First-principles data

transition-state theory on r²SCAN+rVV10 run on hydroxylated monoclinic HfO2(-111), with 2.3 terminal OH and 2.3 bridging OH per nm², reaction O-H* + AlMeCl2 → O-AlCl2* + CH4 (first ligand exchange), 1.31 nm² cell (remark: this method missed its lab check on barriers; a barrierless path may exist) finished: log10 of the rate constant of crossing the barrier in s⁻¹ (from the adsorbed state, 100 °C) = 3.4, log10 of the rate constant of crossing the barrier in s⁻¹ (from the adsorbed state, 200 °C) = 5.3, log10 of the rate constant of crossing the barrier in s⁻¹ (from the adsorbed state, 300 °C) = 6.6, log10 of the rate constant of crossing the barrier in s⁻¹ (from the adsorbed state, 400 °C) = 7.5
r2SCAN run on α-CaF2, complex formed by a Ca vacancy and Ti at the Ca position, in the lowest form on its migration path (remark: a rival form or path lies close; not checked against measurements) finished: lowest principal value of the elastic dipole (positive if it expands the crystal) (charge 0) = 0.8 eV, middle principal value of the elastic dipole (positive if it expands the crystal) (charge 0) = 2.8 eV, highest principal value of the elastic dipole (positive if it expands the crystal) (charge 0) = 6.6 eV
ωB97M-V/SMD//B3LYP-D4 run on aqueous cleavage of the Si-O bond of Si(OH)F2-OH by HF2⁻ with NH4⁺, 3 further explicit waters, etchant at 1 mol/L, its parts already together, associative path (remark: this method missed its lab check; the change with temperature is unreliable) finished: Gibbs energy barrier at 80 °C (largest rise from the reactants or any minimum reached first) = 36.5 kJ/mol, log10 of the Eyring rate per bond in s⁻¹ (80 °C, 1 mol/L of preassociated etchant) = 7.5
TASK on r²SCAN geometries run on crystalline Si3Ge (P-4m2) with 7.5×10²⁰ cm⁻³ of Be impurities at 2.08% Si-site occupancy, ordered alloy, periodic array of neutral dopants, site beside 2 Si and 2 Ge, at the undoped r2SCAN lattice, site symmetry mm2, no spin-orbit coupling (remark: not checked against measurements; another form is close in energy, and other methods may prefer it) finished: dopant scattering potential for holes (rms matrix element times cell volume, between states 0.57 Å⁻¹ apart and 0.32 eV from the band edge) = 120 eV Å³
HSE06 ΔSCF run on HfO2/SiO2/(001) Si heterostructure, O atom (bonded to 2 Si at 1.65 to 1.66 Å with an angle of 145°; 1.7 Å from the defect's centre; 0.1 Å into the Si from the Si/SiO2 interface at the channel's upper face) at a Si dangling bond (backed by two Si and one O) (charge 0; spin moment 1 μB; 0.6 Å into the Si from the Si/SiO2 interface at the channel's upper face) in a stack (remark: atoms' shifts narrowly missed their lab check; one small model of the interface; the mean of any spin-split line; includes this model's interface dipole) finished: core-level O 1s binding-energy shift (relative to the mean line inside the amorphous SiO2 on the channel's upper face without the defect) = -1.14 eV
DLPNO-CCSD(T)/CBS//B3LYP-D4 plus ωB97M-V/SMD solvation run on aqueous Si–N hydrolysis of the SiF3-NHSiH3 cluster model of SiN_x with water as the attacking species, no further explicit waters, etchant at 1 mol/L, an alternative to the lowest path found, associative path (remark: this method missed its lab check; ωB97M-V's Si-N barriers are far below those from measured etch rates) finished: Gibbs energy barrier at 25 °C (largest rise from the reactants or any minimum reached first) = 116.0 kJ/mol
transition-state theory on r²SCAN+rVV10 run on amorphous Al2O3, one triplet O2 molecule, at one cell's bottleneck, centred 1.2 Å from the nearest atom of the undisturbed glass, closest contact O to Al 2.02 Å (remark: not checked against measurements; a learned potential made the glass; bonds of the glass change; the search can miss sites where the gas takes an electron or reacts; for the intact gas, which may also react with the glass; what the saddle joins is unconfirmed; the barrier is only a lower bound for its path; the gas is partly an ion, which semilocal DFT favours; some of the gas's spin passes to the glass; a lower path may be missing; uncertain by an order of magnitude or more; a real film may be far more permeable) finished: log10 of the permeability in mol/(m s Pa) (that cell's, dilute gas, 25 °C) = -90.8, log10 of the permeability in mol/(m s Pa) (that cell's, dilute gas, 200 °C) = -63.1, log10 of the permeability in mol/(m s Pa) (that cell's, dilute gas, 400 °C) = -49.0
HSE06 on r²SCAN geometries run on amorphous oxide of In and Ga in the atomic ratio 1:2, O atom (bonded to 1 In and 2 Ga; 3.09 Å from the defect) at an O vacancy (charge +2; the missing O was bonded to 2 In and 1 Ga; nearest metals In at 1.6 Å, Ga at 2.6 Å, In at 2.6 Å, Ga at 3.1 Å and Ga at 3.6 Å) (remark: such values missed their lab check; a learned potential made the glass; includes a lasting rearrangement of the glass) finished: quadrupole coupling C_Q of ¹⁷O = 6.43 MHz
PBEsol molecular dynamics run on NH2- and NH-terminated a-Si3N4 (rearranged structure), one impact of a neutral 25 eV Ne atom, incident along the normal, aimed at a point 0.1 Å from the highest Si atom, on a line that passes 0.60 Å from H 0.7 Å above the top and 0.66 Å from N at the top, slab at 0 K (remark: not checked against measurements; one trajectory, not a mean; a learned potential made the glass) finished: greatest depth of the Ne (below the host's highest atom, negative above it) = 0.08 Å, greatest recoil energy of any of the slab's atoms = 11.16 eV
r²SCAN with a full core hole run on amorphous oxide of In and Ga in the atomic ratio 2:1, O atom (neighbours Ga at 1.89 Å (which has 6 O), In at 2.23 Å (6 O), In at 2.26 Å (6 O), In at 2.28 Å (4 O); 3.51 Å from the defect) at an O vacancy (charge 0; the missing O was bonded to 2 In and 2 Ga; nearest metals In at 1.7 Å, Ga at 1.7 Å, In at 2.1 Å, Ga at 2.9 Å and Ga at 3.6 Å) (remark: such values missed their lab check; a learned potential made the glass; includes a lasting rearrangement of the glass) finished: shift of the onset of the O K-edge absorption (relative to the same atom without the defect) = -0.48 eV, shift of the centroid of the O K-edge absorption (relative to the same atom without the defect) = 0.13 eV
DD-PBE0 on HSE06 geometries run on zircon-type HfSiO4, complex formed by Y at the Hf position and Al at the Si position, charge -1, spin 1/2, about Cs symmetry, nucleus: Hf with 8 O at 2.02 to 2.30 Å, 4.47 Å from the atom with the most spin finished: net spin on the atom (in its Voronoi cell) = -0.001 electrons
PBEsol run on adsorbed Pt monomer on Cu(110) stretched biaxially by 3% (remark: not checked against measurements; the adatom is metastable, as it's lower once it enters or rearranges the surface) finished: hopping diffusion barrier in the easiest direction = 0.490 eV, hopping diffusion barrier in the second easiest direction = 1.889 eV, barrier for exchange with a surface atom = 0.388 eV
r²SCAN+rVV10 with HSE06 band edges run on 3R-MoS2 (R3m), interstitial Mn (remark: a lower state may be missing; a further charge may be stable) finished: highest stable charge = 2 e
r²SCAN ΔSCF on r²SCAN+rVV10 geometries run on SiO2 (amorphous, 4.1 surface OH per nm²), O atom (in a molecule with no bond to the surface; bonded to H and Si; accepting an H bond from O, donating an H bond to O) of intact adsorbed SiMe3(OH), coverage 0.69 per nm² (remark: its lab check passed, but had no case like this; one small patch, and a learned potential made the glass; the surface is metastable, as it has a lower form) finished: core-level O 1s binding energy (from the vacuum level of the adsorbate-free surface, calibrated to one measured line) = 537.80 eV, core-level O 1s binding-energy shift (relative to the substrate's own line) = -0.40 eV, initial-state part of the O 1s shift (relative to the substrate's own line) = -0.61 eV, final-state (screening) part of the O 1s shift (relative to the substrate's own line) = 0.21 eV
r2SCAN run on amorphous phase of In-Ga-Zn-O with 4:2:3 cation stoichiometry, Zn atom (bonded to 4 O; to 5 O without the defect; 2.06 Å from the defect) at an O vacancy (charge 0; the missing O was bonded to 2 In and 2 Zn; nearest metals Zn at 1.8 Å, In at 1.9 Å, Zn at 2.1 Å, In at 2.4 Å and Ga at 3.4 Å) (remark: not checked against measurements; a learned potential made the glass; with the core hole its sign may differ) finished: initial-state Zn 1s binding-energy shift (relative to its element's mean in the defect-free film) = 0.08 eV, initial-state Zn 1s binding-energy shift (relative to the same atom without the defect) = 0.94 eV
DD-PBE0 on HSE06 geometries run on ZnO, complex formed by Li at the Zn position and Cu at the Zn position, charge -1, spin 1/2, about Cs symmetry, nucleus: Li with 4 O at 1.96 to 2.03 Å, part of the defect, 3.12 Å from the atom with the most spin finished: isotropic ⁷Li hyperfine coupling a = 0.04 MHz, axial ⁷Li hyperfine coupling b (A∥ = a + 2b) = 1.01 MHz, quadrupole coupling eQVzz/h of ⁷Li = -0.03 MHz, net spin on the atom (in its Voronoi cell) = 0.001 electrons
HSE06 run on anatase TiO2, Sc at the Ti position, charge 0, spin 1/2, about C2v symmetry, nucleus: O with 3 Ti at 1.92 to 2.00 Å, 2.69 Å from the atom with the most spin, mean of 4 alike (remark: a lower, rearranged state exists) finished: principal ¹⁷O hyperfine value (smallest in size) = -2.54 MHz, principal ¹⁷O hyperfine value (middle in size) = -2.68 MHz, principal ¹⁷O hyperfine value (largest in size) = -22.9 MHz, core-polarization part of the isotropic ¹⁷O hyperfine coupling = 5.60 MHz
r2SCAN run on amorphous oxide of Ga and Zn in the atomic ratio 1:5, Zn atom (with a share of the trapped electrons; neighbours O at 1.99, 2.03 and 2.13 Å; nearest metal Ga at 2.47 Å; 2.48 Å from the defect) at interstitial H (charge -1; as a hydroxyl; nearest metals Zn at 2.4 Å, Ga at 2.4 Å, Zn at 2.5 Å, Zn at 2.7 Å and Zn at 2.7 Å) (remark: a learned potential made the glass; metals trap two of the electrons, and in HSE06 such forms are almost never as stable as charge +1; includes a lasting rearrangement of the glass) finished: gain of s electrons in the atom's sphere (relative to the same atom without the defect) = 0.07
r²SCAN + T-matrix and Boltzmann transport run on 4H-SiC, Ba at the C position, 4H polytype, hexagonal (h) C site, charge +2, 2 unpaired electrons, no free-carrier scattering, 1e20 defects/cm³, 300 K, relaxation-time approximation (remark: this method missed its lab check on dopants that give free carriers; the defect's scattering is probably a little low; leaves out scattering by the defect's spin or reorientation) finished: phonon frequency (below which 50% of the heat is carried) = 4.7 THz, phonon mean free path (below which 50% of the heat is carried) = 170 nm
DD-PBE0 on HSE06 geometries run on C (Fd-3m), substitutional Pd impurity, charge +1, spin 1/2, about C3v symmetry, nucleus: C with 4 C at 1.54 to 1.57 Å, 2.55 Å from the atom with the most spin, mean of 6 alike finished: isotropic ¹³C hyperfine coupling a = 5.96 MHz, axial ¹³C hyperfine coupling b (A∥ = a + 2b) = 1.30 MHz, net spin on the atom (in its Voronoi cell) = 0.009 electrons
HSE06 run on wurtzite CdSe, Re at the Cd position (remark: a charge may not be stable) finished: highest stable charge = 3 e
r2SCAN run on polar orthorhombic (Pca21) ZrO2 with Sc on 12.5% of the cation sites and compensating vacancies on 3.12% of the O sites, (001) film at 0% biaxial strain, one quasi-random Zr28Sc4O62 cell, uniform polarization reversal with oxygen crossing the cation planes, through Pbcm (remark: the same calculation in r2SCAN+rVV10 missed its lab check; real films switch at far lower fields) finished: intrinsic coercive field from the path's steepest slope (forward) = 18.7 MV/cm, intrinsic coercive field from the path's steepest slope (backward) = 17.6 MV/cm
r2SCAN run on AlAs, Cr at the Al position, net spin 3 μB at charge 0 and 4 μB at charge -1 (remark: such values missed their lab check) finished: emission width at 0 K (electron capture at charge 0) = 0.14 eV, emission width at 0 K (hole capture at charge -1) = 0.15 eV
r²SCAN with half a core hole run on amorphous phase of In-Ga-Zn-O with 2:3:1 cation stoichiometry, O atom (neighbours Ga at 1.81 Å (which has 4 O), Zn at 1.90 Å (4 O), Zn at 2.00 Å (3 O); 3.02 Å from the defect) at an O vacancy (charge 0; the missing O was bonded to 2 In, 1 Ga and 1 Zn; nearest metals Zn at 1.4 Å, In at 1.8 Å, In at 2.3 Å, Ga at 2.7 Å and Ga at 3.8 Å) (remark: such values missed their lab check; a learned potential made the glass) finished: shift of the onset of the O K-edge absorption (relative to the same atom without the defect) = -0.51 eV, shift of the centroid of the O K-edge absorption (relative to the same atom without the defect) = -0.04 eV
r2SCAN run on O vacancy near the interface of SiO2 on polar GaN surfaces, 2.8 Å into the amorphous SiO2 from interface 2, the N face, (000-1), of GaN against SiO2, total charge 0, reaction: Si-Si + H2 → Si-H + H-Si (remark: one path at one site in one model; not checked against measurements) finished: energy of the initial state relative to the neutral site alone and H2 in the gas = -0.01 eV, energy of the transition state relative to the neutral site alone and H2 in the gas = 1.10 eV, energy of the final state relative to the neutral site alone and H2 in the gas = -1.68 eV
B2GP-PLYP-D3(BJ)//ωB97X-D3(BJ) run on gas-phase dissociative ionization e⁻ + Co(CO)2(NO)(SMe2) → Co(CO)2(SMe2) + NO⁺ + 2 e⁻ (remark: not checked against measurements; spin-contaminated) finished: thermochemical threshold energy at 0 K = 11.29 eV
ωB97M-V/SMD//B3LYP-D4 run on third transition state in the aqueous cleavage of the Si-N bond of Si(OSiH3)3-NHSiH3 (a cluster model of silicon oxynitride) by H2PO4⁻, 3 further explicit waters, etchant at 1 mol/L, associative path; at this point: Si-N breaks finished: Si-N Wiberg bond order (bond to the leaving group) = 0.19, intrinsic atomic orbital charge on the central Si = 1.88 e, intrinsic atomic orbital charge on the leaving N = -0.97 e
HSE06 run on missing O atom with N added, near the boundary of amorphous SiO2 on amorphous InGaZnO4, 5.6 Å into the amorphous SiO2 from interface 1 (remark: one site in one model; a lower state of another sort isn't counted; the passivant doesn't stay bonded at the defect; includes a wider rearrangement of the stack; an unsure charge correction; its depth differs with its charge; not checked against measurements) finished: binding energy (positive if bound) relative to a free N atom (Fermi level at the VBM of amorphous InGaZnO4) = 2.36 eV
PBE0-D3(BJ)//ωB97X-D3(BJ) run on the gas-phase dissociative electron attachment e⁻ + SbCl2(NEt2) → SbCl2 + NEt2⁻ (remark: not checked against measurements) finished: thermochemical threshold energy at 0 K = 1.70 eV
HSE06 on r²SCAN geometries run on AlN (P63mc), Ge substituting for Al at a c-type threading screw dislocation (TSD), Burgers vector [0001], line along [0001], lowest core structure found, one defect per 10.0 Å of line (remark: the same calculation in r2SCAN missed its lab check in Si) finished: binding energy to the dislocation (positive if they attract, charge +1) = 0.38 eV, binding energy to the dislocation (positive if they attract, charge -1) = 4.14 eV
PBEsol on r²SCAN geometries run on MoP (P-6m2), gallium impurity atoms dissolved, rich limits set by the pure elements or spontaneous vacancies, ignoring other compounds (remark: not checked against measurements) finished: equilibrium activation energy of diffusion as an interstitial, from its most stable site (Mo-rich) = 6.23 eV, equilibrium activation energy of diffusion as an interstitial, from its most stable site (P-rich) = 4.71 eV
r2SCAN run on extra Ni atom in organosilicate glass (SiCOH) with CH2 as a quarter of its bridges, charge +1, mean over cells (remark: the glass is a bond-switching model) finished: Bader charge of Ni (at the start of migration) = 0.74 e, net spin moment (at the start of migration) = 1 μB, distance from Ni to its nearest atom (at the start of migration) = 1.86 Å, strain energy of the glass (at the start of migration) = 0.58 eV